- interstitial O near the interface of SiO2 on 4H-SiC(11-20), 1.0 Å into the amorphous SiO2 from interface 2, bonded to 2 Si at charge +2, bonded to 2 Si at charge -2: HSE06 (remark: one site in one model; the defect moves or rebonds away from this site; its depth differs with its charge) net magnetic moment (spin only) in charge state +1 1 μ_B, shortest interatomic distance from the O atom to a bonded neighbour, C, charge state +1 1.154 Å, atomic charge of O in the intrinsic atomic orbital basis, charge state +1 -0.24 e, largest local magnetic moment by Hirshfeld analysis, on C, charge state +1 0.39 μ_B
- a Si vacancy with added 2 H near the interface of pseudomorphic Si0.75Ge0.25 on Si(001), 3.4 Å into the Si0.75Ge0.25 from interface 1: HSE06 (remark: one site in one model) net magnetic moment (spin only) in charge state -1 1 μ_B, largest local magnetic moment by Hirshfeld analysis, on Si, charge state -1 0.22 μ_B